{"compound": "Ca3InN3", "space_group": "Cmcm", "system": "at 600 K", "method": "r²SCAN", "lattice thermal conductivity (κl) along [100] [W m⁻¹ K⁻¹]": 2.8, "b-direction phonon thermal conductivity kph [W m⁻¹ K⁻¹]": 2.4, "lattice thermal conductivity along [001] [W m⁻¹ K⁻¹]": 3.0}